DFT results

Calculations on rhombohedral Mg₂MnTi₃O₈ [No. 166] (double counting: following, bands: pbesol, kelvin: 600) with PBEsol+DMFT at 600 K, paramagnetic, with an assumed rate for phonons (remark: with mostly assumed scattering) yield a DMFT resistivity at 600 K of 359 μΩ cm and a Seebeck coefficient S at T = 600 K from dynamical mean-field theory of -75 uV/K.
With DFT (r2SCAN), we obtain for tetragonal Cs₂Rh₂CuZnAs₂S₂ [No. 115] a total magnetic moment per atom of 0.00 μ_B/atom.
Calculations on Nb4VO5 [R-3m] (gap: HSE06, wavelength: 365, period: 100, width: 30, height: 150) with r2SCAN+U, with independent particles yield an index of refraction of the film at 365 nm of 2.03 and an imaginary part of the film's refractive index at 365 nm of 2.17.
With B3LYP, we obtain for orthorhombic AlGe₈P [No. 44] a calculated minimum direct band gap of 0.84 eV, a calculated Eg^SOC of 0.76 eV, a density of 4.51 g/cm^3 and an E_hull (compound itself excluded from the hull) of 76 meV per atom.